Simulation summary

Within LDA, Ge3S2Se [P-3m1, trigonal] is found to have a mean atomic volume of 20.0 Å³/atom.

GeTeO4 [Cmmm, orthorhombic] (in the unit cell of ZrTeO4) was studied in PBEsol, where its average nearest-neighbor distance equals 2.059 Å and its average Ge-site bond length (6 nearest neighbors) equals 2.038 Å.

Within PBEsol, ZnSiN2 [R3m, rhombohedral] is found to have a lowest zone-center optical phonon frequency (negative if imaginary) of 160.3 1/cm.

the bismuth indium oxide BiIn3O6 [R3, rhombohedral] (+2% biaxial (0001) strain at constant perpendicular cell length) was studied in MACE-MPA-0 (machine-learned potential), where its energy relative to the unstrained structure equals 11.68 meV atom⁻¹ and its average in-plane stress (tensile positive) equals 6.353 GPa.

Within WC, α-ZrSi is found to have a DOS within ~0.2 eV of EF of 0.255 states/eV per atom.

Within r²SCAN+D3(BJ), the bismuth iodide BiI [F-43m, cubic] (remark: doubtful: it includes the strain energy of another functional's geometry) is found to have an energy relative to the C2/m (form 1) phase of 1045 meV atom⁻¹.

Within PBEsol, Ge2SnTiO6 [Fm-3m, cubic] (external pressure of 3 GPa) is found to have a lowest zone-center optical phonon frequency (negative if imaginary) of -268.6 1/cm and an average electronic part of the relative permittivity of 8.360.

the barium titanium iridium silicide BaTiIr6Si4 [P6/mmm, hexagonal] was studied in LDA (remark: doubtful: it includes the strain energy of another functional's geometry), where its E_f equals -0.52 eV atom⁻¹.

intermetallic Hf2MnNi [P4/mmm, tetragonal] (in the unit cell of Hf2RuNi) was studied in AM05, where its DOS within ~0.2 eV of EF equals 0.767 states/eV per atom and its average vF equals 3.448 10⁵ m/s.

the zirconium tungsten molybdenum nitride Zr2WMoN4 [Cm, monoclinic] (biaxial ε∥ = -0.5%, (001) plane) was studied in r²SCAN, where its mean atomic volume equals 11.1 Å³/atom.

Within LDA, intermetallic CoPd3Ni2 [C2/m, monoclinic] is found to have a shortest bond length from Pd to its first coordination sphere of 2.544 Å and a d_max from Pd to its first coordination shell of 2.629 Å.

ordered Sc0.25Al0.75N [P3m1, trigonal] was studied in PET-MAD-S 1.6 (machine-learned potential), where its mean atomic volume equals 11.4 Å³/atom.